{"formula": "YSc2InN4", "sg": "I4/mmm", "case": "(100) surface, 4.6 Å film", "xc": "DFT (PBEsol)", "valence band maximum below the vacuum level [eV]": 3.5}
{"formula": "(100)-oriented ferroelectric orthorhombic ZrO2 surface", "case": "d_slab = 5.3 Å", "xc": "DFT (PBEsol)", "valence band maximum below the vacuum level [eV]": 7.4}
{"formula": "(11-20)-oriented ZnMgTe2 surface", "sg": "P3m1", "case": "d_slab = 8.8 Å", "xc": "DFT (PBE)", "valence band maximum below the vacuum level [eV]": 5.6}
{"formula": "(110)-oriented ZnMgHF3 surface", "sg": "Cmcm", "case": "d_slab = 9.0 Å", "xc": "DFT (PBEsol)", "valence band maximum below the vacuum level [eV]": 7.7}